Simulation summary

Crystal  Symmetry  System  Method  Remark  Result
am-Ga₂O₃  -  O atom (of a hydroxyl; neighbours Ga at 1.86 Å (which has 4 O), Ga at 1.97 Å (5 O); H at 0.968 Å; 0.97 Å from the defect) at interstitial H (charge -1; as a hydroxyl; nearest metals Ga at 2.4 Å, Ga at 2.4 Å, Ga at 2.9 Å, Ga at 3.3 Å and Ga at 3.4 Å)  LAK on r2SCAN geometries  such values missed their lab check; a learned potential made the glass; metals trap two of the electrons; includes a lasting rearrangement of the glass  quadrupole coupling C_Q of ¹⁷O 7.10 MHz; field-gradient asymmetry η 0.88
Al₇BN₈  Cm, monoclinic  chromium in an interstitial position (Crᵢ), an ordered alloy  DD-RSH-CAM  a lower state may be missing; less sure for a partly filled d or f shell; a charge may not be stable; this method missed its lab check  transition level above valence band (0/-1) 4.55 eV; transition level below conduction band (0/-1) 1.34 eV; transition level above valence band (-1/-2) 4.74 eV; transition level below conduction band (-1/-2) 1.16 eV; transition level above valence band (-2/-3) 4.74 eV; transition level below conduction band (-2/-3) 1.16 eV
pentatitanium trisilicide  P6₃/mcm, hexagonal  indium substituting for silicon (In_Si)  r2SCAN meta-GGA  not checked against measurements  solution energy (against bulk In and bulk Si) 2.24 eV
aqueous-phase scission of the Si-C linkage by HF in the Si(OH)₃-CH₃ cluster representing a low-κ SiCOH dielectric  -  no further explicit waters, etchant at 1 mol/L, associative path  DLPNO-CCSD(T)/CBS//B3LYP-D4 plus ωB97M-V/SMD solvation  this method missed its lab check  Gibbs energy of the reactant complex relative to the separated reactants (25 °C) 6.0 kJ/mol; Gibbs energy of the first transition state relative to the separated reactants (Si-F forms and H transfer, 25 °C) 109.2 kJ/mol; Gibbs energy of the intermediate relative to the separated reactants (adduct, 25 °C) 59.9 kJ/mol; Gibbs energy of the second transition state relative to the separated reactants (Si-C breaks and H transfer, 25 °C) 167.0 kJ/mol; Gibbs energy of the product complex relative to the separated reactants (25 °C) -112.9 kJ/mol
reactant complex (RC) for the addition reaction MoOCl₃ + N₂H₄ → Mo(NH₂NH)(OH)Cl₃ in the gas phase  -  doublet  ωB97X-D3(BJ)  -  H-N distance (bond that the reaction breaks) 1.02 Å; H-N Mayer bond order (bond that the reaction breaks) 0.94; Mo-N distance (bond that the reaction forms) 2.21 Å; Mo-N Mayer bond order (bond that the reaction forms) 0.56; H-O distance (bond that the reaction forms) 3.12 Å; H-O Mayer bond order (bond that the reaction forms) 0.00
the reaction H2O2* → OOH* + H* on Rh(111) precovered with 3.0 CH2CHCH2 per nm²  -  1.01 nm² cell  optB88-vdW//rev-vdW-DF2  the same calculation in rev-vdW-DF2 missed its lab check on clean surfaces' barriers; a reactant or product has no intact minimum  activation barrier from the adsorbed reactant 0.50 eV
interstitial hydrogen close to the interface of o-HfO₂(100) with amorphous SiO₂  -  6.1 Å into the orthorhombic HfO2 from interface 2, bonded to 1 O at charge +1, bonded to 2 Hf at charge -1, Fermi level at the VBM of orthorhombic HfO2, against H2 molecules  HSE06 hybrid DFT  one site in one model; its depth differs with its charge; not checked against measurements  formation energy (charge +1) -2.80 eV
zinc-blende gallium(III) arsenide  -  rhodium substituting for gallium (Rh_Ga), net spin 2 μB at charge 0 and 3 μB at charge -1  r2SCAN meta-GGA  the spin is unsure; the carrier changes its orbital on the way; from an extrapolated curve; such barriers missed their lab check, and real ones can be far lower  classical capture barrier from the configuration-coordinate curves (hole capture at charge -1) 0.51 eV
an O vacancy near the interface of amorphous SiO2 on β-Ga2O3(-201)  -  5.1 Å into the amorphous SiO2 from interface 1, total charge 0, reaction: Si-Si + H2 → Si-H + H-Si  r2SCAN+rVV10  one path at one site in one model; not checked against measurements  energy of the transition state relative to the neutral site alone and H2 in the gas 2.11 eV; energy of the final state relative to the neutral site alone and H2 in the gas -0.42 eV
alpha-bismuth(III) telluride  -  sodium in an interstitial position (Naᵢ), with the pure elements as reservoirs  r2SCAN+rVV10 with HSE06 band edges  a lower state may be missing; not checked against measurements  formation energy with Fermi level in mid gap -1.27 eV; most stable charge with Fermi level in mid gap 1 e
the aqueous cleavage of the Si-H bond of Si(OSiH3)(SiH3)2-H (a cluster model of silicon's native oxide) by water (helped by H3PO4)  -  3 further explicit waters, etchant at 1 mol/L, an alternative to the lowest path found, associative path  r2SCAN-D4/SMD//B3LYP-D4  this method missed its lab check  Gibbs energy barrier at 25 °C (largest rise from the reactants or any minimum reached first) 86.1 kJ/mol
Si substitutional at the Se site of freestanding single-layer 1T-ZrSe₂  -  -  dielectric-dependent range-separated hybrid r2SCAN  a shallow level, mostly set by the cell's size; depends on the cell's size; a charge is only barely stable; such values missed their lab check  transition level above valence band (+2/+1) 1.06 eV; transition level below conduction band (+2/+1) 0.76 eV; transition level relative to the vacuum level (+2/+1) -5.44 eV